Calculated properties

crystal; symmetry; case; theory; remark; result
palladium fluoride (PdF4); Cmce; atomically thin sheet, 2-layer; rVV10; -; density of states within about 0.2 eV of the Fermi level 0.737 states/eV per atom
CuCdAlS3; Cm; -; PBEsol; -; formation energy -0.75 eV/atom
strontium tantalum oxide (Sr2TaO4); I4/mmm; neutral native Ta interstitial (Ta_i), supercell size: 35 atoms, reference: pure elements; N12; doubtful: it includes the strain energy of another functional's geometry; formation energy 6.24 eV
C2Ge5Si5; P1; -; r2SCAN; -; "lattice constant a 3.641 Å; lattice constant b 6.430 Å; lattice constant c 9.718 Å"
copper zinc gallium germanide (Cu8Zn2GaGe); P-1; -; MACE-MPA-0 (machine-learned potential); -; "shear modulus (Hill average) 33.95 GPa; Young's modulus (Hill average) 92.82 GPa; highest zone-centre vibration of the computed cell 219.2 cm⁻¹; energy of mixing from Cu4ZnGa and Cu4ZnGe in the C2/m structure -1.440 meV/atom; Poisson's ratio (Hill average) 0.367; longitudinal speed of sound in a polycrystal 4.391 km/s"
barium lanthanum tantalum oxide (Ba2LaTaO6); C2/m; Ag incorporated on the Ta sublattice (Ag_Ta), sublattice concentration 1/4; HSE06; doubtful; calculated widest gap near the Fermi level 2.086 eV
intermetallic ErPd2Sn; -; (110) thin film, approximately 9 Å thick, with Li on the outermost Er sites; PBEsol; -; work function 3.84 eV
ThFe2Ge2; I4/mmm; (101) surface, 11.3 Å film; HSE03; -; "density of states within about 0.2 eV of the Fermi level 0.350 states/eV per atom; spin polarisation near the Fermi level 2.00 %; largest spin moment on one atom 2.912 μB"